Computed values

When a C atom (bonded to H, O and 2 C; one of 4 alike) of intact adsorbed Hf(OiPr)4 on α-cristobalite SiO₂(101) surface with 4.9 single silanol groups per nm² (surface coverage 0.61 nm⁻²) is calculated with PBEsol ΔSCF on r2SCAN+rVV10 geometries (remark: not checked against measurements; at best metastable, as a reacted form is lower), the core-level C 1s binding-energy shift (relative to C bonded to H, O and 2 C in gaseous Hf(OiPr)4) is -0.17 eV. When a C atom (in C9H9O3Ru; bonded to O and Ru, and to 3 Ru of the surface; one of 2 alike) of the adsorbed product of the step Ru(dmbd)(CO)3 → C9H9O3Ru* + H* (Ru(dmbd)(CO)3 dissociates at a C-H bond of one of the diene's methyls; dmbd = 2,3-dimethylbutadiene) on Ru(0001) with one hcp-bound O atom per four top-layer Ru atoms (2×2 periodicity) (surface coverage 0.99 nm⁻²) is calculated with PBEsol ΔSCF on r2SCAN+rVV10 geometries (remark: not checked against measurements; the product may have lower forms), the core-level C 1s binding-energy shift (relative to C bonded to O and Ru in gaseous Ru(dmbd)(CO)3, after adding the adsorbate-free surface's work function) is -2.00 eV. We ran PBEsol ΔSCF on r2SCAN+rVV10 geometries on a C atom (in C2H6In; bonded to 3 H and In; one of 2 alike) of reacted InMe3 (split into C2H6FIn (with F from the slab, with no bond to the surface) and CH3 (on Si)) on F/Si(100)-(2×1) (1 ML, one F per dimer atom) (surface coverage 0.85 nm⁻²) (remark: not checked against measurements; other products may be lower) and found that its core-level C 1s binding-energy shift (relative to C bonded to 3 H and In in gaseous InMe3) is 0.35 eV. When a C atom (bonded to 2 N, and to Hf of the surface) of intact adsorbed 1,3-dimethylimidazol-2-ylidene on amorphous HfO₂ bearing 6.7 OH groups per square nanometer (surface coverage 0.84 nm⁻²) is calculated with HSE06 ΔSCF on r2SCAN+rVV10 geometries (remark: not checked against measurements; one small patch, and a learned potential made the glass), the core-level C 1s binding-energy shift (relative to C bonded to 2 N in gaseous IMe) is 0.22 eV.